DFT results

crystal	symmetry	system	theory	result	experiment
ordered Cd0.8Zn0.2Te	I-4	neutral Zn antisite on the Cd site, 30-atom simulation cell	HSE06	computed maximum bandgap in the neighbourhood of the Fermi energy 1.722 eV; computed gap between the highest occupied and lowest unoccupied levels 1.722 eV	Cd0.8Zn0.2Te (alloy, F-43m): optical gap = 1.57 eV (300 K, transmission cut-on energy, optical transmission)
barium strontium indium oxide BaSr2InO	P4/mmm	-	BLYP	N(E) within ~0.4 eV of EF 0.664 states/eV per atom	-
Pb5CdS6	C2/m	-	LDA	enthalpy of formation -0.7 eV per atom	-
iron cobalt hafnium silicide FeCoHfSi2	I-4m2	neutral Si antisite on the Co site, 25-atom simulation cell	N12	N(E) within ~0.4 eV of EF 0.567 states/eV per atom	-